Simulation summary

crystal, case, theory, remark, net charge of the adsorbed species by Bader analysis [e], adsorption-induced work function shift Δφ [eV], highest-frequency harmonic mode of the adsorbate [cm^-1]
NH2NH on the hfac-covered Rh(211) surface (1.7 hfac nm⁻²), "1.78 nm² cell, hfac: hexafluoroacetylacetonate", rev-vdW-DF2, "the layer rearranges into a higher form than its reference, and a lower one may exist; the layer has a lower arrangement that the search missed; the search may have missed a lower arrangement of the layer", 0.08, -0.24, 3451